Calculated properties

At the RPBE//rev-vdW-DF2 level, TaI<sub>5</sub>(ads) → TaI<sub>4</sub>(ads) + I(ads) on Al-terminated Al<sub>3</sub>Ta(110) at an I precoverage of 5.7 nm⁻² (periodic surface cell of 1.4 square nanometres) (remark: the layer rearranges into a higher form than its reference, and a lower one may exist; no saddle was found on the path; the reactant is unbound in this method, so this means little) shows an energy of the proposed path's top above the adsorbed reactant of 0.72 eV.

According to ωB97M-V//r2SCAN+rVV10, the reaction Al* + 3 F* + HCl(g) → Al vacancy + AlF2Cl(g) + HF(g) at a top Al atom (originally bonded to 6 F) on α-AlF<sub>3</sub>(01-12) at its sixfold-coordinated site (in-plane supercell area: 1.92 nm2) (remark: r2SCAN+rVV10 missed its lab check on which materials etch) has an overall reaction energy per atom removed of 5.73 eV.

According to RPBE on r2SCAN+rVV10 geometries, a wurtzite-type Al<sub>0.67</sub>Sc<sub>0.33</sub>N(0001) capacitor with Ti-terminated TiN(111) electrodes at zero bias (8 cation planes thick, ordered alloy with zigzag chains of the rarer cation, rock-salt TiN strained to fit the film, abrupt single-domain model, with 1/3 H added for each outermost cation at its top interface, at the top electrode) (remark: the same calculation in r2SCAN+rVV10 missed its lab check; the electrode is strained by up to 5.6%; includes any change in the interface's bonding) has a change in the electron barrier on polarization switching (pointing away from the electrode minus toward it) of -0.67 eV.

At the harmonic transition-state theory on rev-vdW-DF2 level, the AlH<sub>3</sub>Cl* → AlH<sub>3</sub>* + Cl* step on Al-terminated D0₂₃-ZrAl<sub>3</sub>(110) (remark: this method missed its lab check on barriers) shows a log10 of the forward rate constant in s⁻¹ (200 °C) of 11.4, a log10 of the forward rate constant in s⁻¹ (300 °C) of 11.6, a log10 of the forward rate constant in s⁻¹ (400 °C) of 11.8 and a log10 of the backward rate constant in s⁻¹ (300 °C, per site at unit coverages) of 8.4.

According to HSE06-D3(BJ)//r2SCAN+rVV10, a neutral O atom on As's site in GaAs(001)-β2(2×4), clean (2.55 nm² simulation cell) (remark: r2SCAN+rVV10 missed its lab check; includes a rearrangement of the surface; the dopant has lost some of that site's bonds) has a segregation energy from the seventh atomic layer to the top atomic layer (negative if favourable) of -0.70 eV, a segregation energy from the seventh atomic layer to the third atomic layer (a fourfold site) (negative if favourable) of -0.61 eV, a segregation energy from the seventh atomic layer to the third atomic layer (a threefold site next to one anion) (negative if favourable) of -1.44 eV and a segregation energy from the seventh atomic layer to the fifth atomic layer (negative if favourable) of -0.33 eV.

At the DFT-HSE06 level, interstitial H near the SiO<sub>2</sub>/Si(111) interface (0.8 Å deep in the amorphous SiO<sub>2</sub> measured from interface #2, number of bonds: 1 to O for charge +1 e, 1 to Si for charge -1 e) (remark: one site in one model; a metastable level; its rebonding leaves an atom further out short of a bond; this method missed its lab check) shows a transition level above valence band of Si (+1/0) of 0.74 eV, a transition level below conduction band of Si (+1/0) of 0.39 eV, a transition level above valence band of amorphous SiO2 (+1/0) of 4.38 eV, a transition level below conduction band of amorphous SiO2 (+1/0) of 3.10 eV, a transition level above valence band of Si (0/-1) of 0.73 eV and a transition level below conduction band of Si (0/-1) of 0.39 eV.

According to DD-RSH-CAM, Ir on Nb's site in ferroelectric LiNbO3 (R3c) has a distance from the Ir atom to its nearest neighbour, O (charge +3) of 1.81 Å, a displacement of the Ir atom from the lattice site (charge +3) of 0.32 Å, a distance from the Ir atom to its nearest neighbour, O (charge +2) of 1.80 Å, a displacement of the Ir atom from the lattice site (charge +2) of 0.22 Å, a distance from the Ir atom to its nearest neighbour, O (charge +1) of 1.82 Å and a displacement of the Ir atom from the lattice site (charge +1) of 0.11 Å.

At the rev-vdW-DF2 on r2SCAN+rVV10 geometries level, the reaction B-O + CH3OH → B-OCH3 + H-O of one molecule with one B-O bond in Si<sub>28</sub>B<sub>6</sub>P<sub>4</sub>O<sub>75</sub> model of BPSG with three B and two P for every 14 Si (for cleavage of an individual 1.38 Å B–O bond chosen for a low-lying transition state, target B bearing 3 O, departing O shared by 1 B and 1 Si, bridging angle 127°) (remark: the same calculation in r2SCAN+rVV10 missed its lab check on reaction energies; the glass is a bond-switching model) shows a reaction energy (from the free gas and the empty glass, negative if favourable) of -0.58 eV.

According to DFT-r2SCAN, an O atom (bonded to 1 In, 1 Ga and 1 Zn; 3.50 Å from the defect) at an O vacancy (charge 0; the missing O was bonded to 1 In, 2 Ga and 1 Zn; nearest metals In at 1.6 Å, Ga at 1.6 Å, Ga at 2.7 Å, Zn at 3.1 Å and Ga at 3.2 Å) in amorphous 3:2:1 indium-gallium-zinc oxide (remark: such values missed their lab check; a learned potential made the glass; the structure isn't a minimum in HSE06; the sign means little, as η is near 1) has a quadrupole coupling C_Q of ¹⁷O of -4.30 MHz and a field-gradient asymmetry η of 0.99.

At the PBEsol on HSE06 geometries level, a substitutional Ag impurity at the Hf site (Ag<sub>Hf</sub>) in ordered Hf<sub>0.5</sub>Zr<sub>0.5</sub>O<sub>2</sub> (Pc) (polar orthorhombic phase, Hf and Zr in alternate (001) planes, charge 0, spin 1/2, about C1 symmetry, nucleus: Hf with 8 O at 2.04 to 2.69 Å, 2.69 Å from the atom with the most spin) (remark: hardly checked against measurements for such a metal; the isotropic part lacks core polarization) shows an isotropic ¹⁷⁷Hf hyperfine coupling a of -5.92 MHz and an axial ¹⁷⁷Hf hyperfine coupling b (A∥ = a + 2b) of -0.20 MHz.

At the r2SCAN on HSE06 geometries level, a Hg substitutional (Hg<sub>Ge</sub>) in germanium-I (at the measured lattice, charge 0, spin 1, about C3v symmetry, nucleus: Ge with 4 Ge at 2.42 to 2.45 Å, 4.1 Å from the atom with the most spin, mean of 3 alike) (remark: the ground state is unsure; probably depends on the cell's size; sensitive to the k-mesh) shows a net spin on the atom (in its Voronoi cell) of 0.008 electrons.

According to PBEsol on r2SCAN geometries, a substitutional Ca impurity at the Si site (Ca<sub>Si</sub>) in tungsten disilicide (WSi<sub>2</sub>) (I4/mmm) (remark: not checked against measurements; may not be converged with the cell's size) has a solution energy (against bulk Ca and bulk Si) of 3.85 eV.

At the r2SCAN+rVV10 level, the reaction O-Nb(OEt)4* + H2O → O-Nb(OH)(OEt)3* + EtOH (co-reactant's ligand exchange; following O-H* + Nb(OEt)5 → O-Nb(OEt)4* + EtOH; the grafted Nb is bonded to one O and one OH of the surface) on (101) face of α-cristobalite (SiO<sub>2</sub>) bearing 4.9 single silanols (≡Si–OH) per square nanometre (computational cell spanning 1.63 nm^2) shows a highest occupied level of the slab (after the step, with any gaseous product gone, relative to vacuum) of -6.94 eV, a lowest unoccupied level of the slab (after the step, with any gaseous product gone, relative to vacuum) of -2.38 eV and a change in the cell's outward dipole (after the step, with any gaseous product gone, from the surface before the step) of 0.07 e Å.

According to LDA on r2SCAN+rVV10 geometries, a free-standing (101) film of 6 cation layers cut from anatase (I41/amd) TiO2 (2×1 cell, bare, doped with 1 Ba for Ti and 1 O vacancy per 39 Å² cell, dopants in the second cation layer) (remark: the same calculation in r2SCAN+rVV10 missed its lab check) has a segregation energy from the film's middle (negative if favorable) of -0.519 eV per Ba.

According to DFT-PBEsol, the band of the O-H stretch of weakly hydrogen-bonded OH bonded to two Hf (one mode per cell) at the reacting site after the step O-H* + SiMe3(NMe2) → O-SiMe3* + HNMe2 on amorphous HfO2 with 6.7 OH per nm² (1.2 nm² cell) (remark: such values missed their lab check in r2SCAN+rVV10; one small patch, and a learned potential made the glass; the product may have lower forms) has a harmonic wavenumber of 3647 cm-1.

According to DFT-r2SCAN, an H atom (of a hydroxyl; nearest O at 0.971 and 2.45 Å; its O has In at 2.24 Å (which has 6 O), In at 2.37 Å (6 O), In at 2.46 Å (6 O)) at interstitial H (charge +1; as a hydroxyl; nearest metals In at 2.7 Å, Zn at 2.7 Å, In at 2.8 Å, In at 2.9 Å and In at 3.2 Å) in non-crystalline In-Zn oxide of metal composition In:Zn = 5:1 (remark: such values missed their lab check, which had only other elements; a learned potential made the glass; includes a lasting rearrangement of the glass) has a quadrupole coupling C_Q of ²H of 0.291 MHz and a field-gradient asymmetry η of 0.02.

At the LAK on r2SCAN geometries level, an O atom (bonded to 2 Ga and 1 Zn; 3.69 Å from the defect) at an O vacancy holding one H (charge -1; as H on metal; the missing O was bonded to 1 In, 1 Ga and 1 Zn; nearest metals Zn at 2.2 Å, Ga at 2.2 Å, In at 2.5 Å, Ga at 2.8 Å and Zn at 3.1 Å) in amorphous 1:4:1 indium-gallium-zinc oxide (remark: such values missed their lab check; a learned potential made the glass; it may ionize in a larger cell; metals trap two of the electrons, and in HSE06 such forms are almost never as stable as charge +1) shows a quadrupole coupling C_Q of ¹⁷O of 5.74 MHz.

At the r2SCAN+rVV10 level, the SiH<sub>2</sub>Cl<sub>2</sub> adsorption complex on clean Ni(100) (molecularly adsorbed at 1.04 per nm²) (remark: at best metastable, as a reacted form is lower in r2SCAN+rVV10) shows a deformation energy of the surface of 0.10 eV, a deformation energy of the adsorbate of 0.03 eV, an interaction energy of the deformed adsorbate and surface of -0.87 eV, a nonlocal dispersion term of the adsorption energy of -0.41 eV, a zero-point energy change on adsorption of 0.00 eV and a highest harmonic wavenumber of the adsorbate of 2259 cm-1.

At the DFT-PBEsol level, an isolated Pb adatom on single-layer hexagonal BN (remark: the same calculation in r2SCAN+rVV10 missed its lab check on metal adatoms) shows an adsorption energy from the free atom (negative if bound) of -0.429 eV.

According to rev-vdW-DF2, the reaction SiH3N(CH3)2* → SiH2N(CH3)2* + H* on Si-terminated PtSi(011) (axes b < a < c) precovered with 17.7 Pt per nm² (1.58 nm² cell) (remark: the saddle has no imaginary mode on a rigid slab) has a Si-H distance in the transition state (breaking bond) of 1.56 Å, a net Bader charge on the adsorbate in the transition state of 0.28 e and a zero-point correction to the forward barrier of -0.01 eV.

According to DFT-PBEsol, the (465) surface of platinum (Pt) (Fm-3m) (off-cut from (111), not reconstructed) (remark: not checked against measurements) has a surface energy of 1.98 J/m2. When Pt (Fm-3m) is measured, the mean surface energy is 2.28 J/m² (polycrystal).

According to HSE06 on r2SCAN geometries, a Zn atom (bonded to 4 O; 3.37 Å from the defect) at interstitial H (charge -1; as a hydroxyl; nearest metals Zn at 2.4 Å, Zn at 2.5 Å, Zn at 2.6 Å, Zn at 2.8 Å and In at 3.3 Å) in non-crystalline In-Zn oxide of metal composition In:Zn = 1:1 (remark: such values missed their lab check; a learned potential made the glass; it may ionize in a larger cell; metals trap two of the electrons, and in HSE06 such forms are almost never as stable as charge +1) has a quadrupole coupling C_Q of ⁶⁷Zn of 19.4 MHz.

According to DFT-PBEsol, interstitial Ni (Ni<sub>i</sub>) diffusion in wurtzite zinc oxide (P6<sub>3</sub>mc) (path: the lowest for long-range travel within one plane, charge +2) (remark: a rival form or path lies close; the supercell may bias an open shell's anisotropy; a doubtful electronic state; not checked against measurements) has a slope of the migration barrier with tensile biaxial strain in the (001) plane of -18 meV/%, a slope of the migration barrier with tensile strain under uniaxial stress along [100] (minimum over orientations) of -20 meV/% and a slope of the migration barrier with tensile strain under uniaxial stress along [100] (maximum over orientations) of 10 meV/%.

According to DFT-r2SCAN, α-Ga2O3 (R-3c) with Cl on 4.17% of the O sites (2.6×10²¹ cm⁻³) (periodic array of neutral dopants, at the undoped r2SCAN lattice, no spin-orbit coupling) (remark: the same calculation in HSE06 missed its lab check) has a calculated change in the band gap (undoped host with as many electrons in jellium) of -0.038 eV, an optical effective mass (undoped host with as many electrons in jellium) of 0.536 m_e and a unscreened plasma energy (undoped host with as many electrons in jellium) of 2.58 eV.